Task: estimate the r2SCAN + harmonic transition-state theory result for an extra O atom in amorphous Ta36Si14N50 (mean over cells, no tunneling) (remark: not checked against measurements; a most stable site has a host atom moved to another place, and a lower one may have been missed; one hop may have a higher saddle; the chain of hops may not join up in DFT; leaves out a cell with no converged saddle; for H in metallic glasses such barriers are mostly above the measured ones; a learned potential made the glass; may be off by several orders of magnitude).
Answer: log₁₀(D/m² s⁻¹) at 25 °C -52.4, log₁₀(D/m² s⁻¹) at 100 °C -43.2 and log₁₀(D/m² s⁻¹) at 400 °C -26.9

Task: estimate the PBEsol + harmonic transition-state theory on rescaled r2SCAN geometries and vibrations result for one chlorine atom introduced into the amorphous Ti<sub>35</sub>Al<sub>15</sub>N<sub>50</sub> structure (mean over cells, no tunneling) (remark: not checked against measurements; the glass itself settled at a site, which makes this unsure; the glass itself settled at a saddle, which makes this unsure; a cell of the glass isn't fully settled; the settled glass's own saddles weren't calculated, which makes the barrier unsure; a most stable site has a host atom moved to another place, and a lower one may have been missed; one hop may have a higher saddle; an unconverged hop may be higher; leaves out a cell with no converged saddle; for H in metallic glasses such barriers are mostly above the measured ones; a learned potential made the glass; may be off by several orders of magnitude).
Answer: log₁₀(D/m² s⁻¹) at 25 °C -73.1, log₁₀(D/m² s⁻¹) at 100 °C -59.8 and log₁₀(D/m² s⁻¹) at 400 °C -36.2